First-principles data

We ran BEEF-vdW on cubic Pd3 Ru1 (Pm3̄m, No. 221) and found that its bulk modulus B_0 is 179 GPa.

When hexagonal C1 Ge1 Nb1 Zr1 (P6̄m2, No. 187) is calculated with MACE-MPA-0 (machine-learned potential), the bulk modulus B_0 is 178 GPa.

When tetragonal Mg1 Pd2 Sc3 (P4/mmm, No. 123) is calculated with PBEsol, the bulk modulus B_0 is 82 GPa.

When hexagonal Ag1 Na1 Te1 (P6₃/mmc, No. 194) is calculated with PBEsol, the bulk modulus B_0 is 31 GPa.

When tetragonal Al6 As5 Sb1 (P4̄m2, No. 115) is calculated with PET-OMAD-S (machine-learned potential), the bulk modulus B_0 is 63 GPa.

We ran PBEsol on orthorhombic Ge2 Hf1 Mo1 (Imm2, No. 44) and found that its bulk modulus B_0 is 149 GPa.

We ran PET-OMAD-S (machine-learned potential) on trigonal Cs1 Sb1 Sn1 (P3m1, No. 156) (remark: doubtful: it relaxed to a cell whose proportions differ from the given one's by over 8%) and found that its bulk modulus B_0 is 21 GPa.

We ran HSE06 on rhombohedral C2 Ti1 V2 (R3̄m, No. 166) and found that its bulk modulus B_0 is 260 GPa.

When H2HgF4 (C2/m) is calculated with rVV10, the bulk modulus B_0 is 24 GPa.

We ran PBEsol on Na2CdOTe (P4/mmm) and found that its bulk modulus B_0 is 52 GPa.

When GeSbSe3 (R3m) is calculated with r2SCAN+rVV10, the bulk modulus B_0 is 36 GPa.

We ran PET-MAD-S 1.6 (machine-learned potential) on Fr2AsCl5 (I4mm) and found that its bulk modulus B_0 is 15 GPa.

We ran PET-OMAD-S+D3(BJ) (machine-learned potential) on monoclinic Bi1 Sb3 Se2 Te4 (Pm, No. 6) and found that its bulk modulus B_0 is 47 GPa.

We ran MACE-MPA-0 (machine-learned potential) on cubic Hf4 O1 (Pm3̄m, No. 221) and found that its bulk modulus B_0 is 142 GPa.

When tetragonal Bi1 Cl2 La1 O2 (P4mm, No. 99) is calculated with PBEsol, the bulk modulus B_0 is 74 GPa.

When cubic Ba2 Cd1 O6 Sb1 (Fm3̄m, No. 225) is calculated with SevenNet-0 (machine-learned potential), the bulk modulus B_0 is 102 GPa.